At the r2SCAN level, B_i migration in NbSi2 (P6_222, hexagonal) (at the top of the highest barrier on the 3D diffusion pathway, 1 Si and 1 Nb neighboring B) shows a vibrational energy ħω of B in the fixed host (lower of two modes across the path) of 49 meV and a vibrational energy ħω of B in the fixed host (higher of two modes across the path) of 126 meV.

According to r2SCAN, B_i migration in TaSi2 (P6_222, hexagonal) (at the top of the highest barrier on the 3D diffusion pathway, 1 Si and 1 Ta neighboring B) has a vibrational energy ħω of B in the fixed host (lower of two modes across the path) of 51 meV and a vibrational energy ħω of B in the fixed host (higher of two modes across the path) of 131 meV.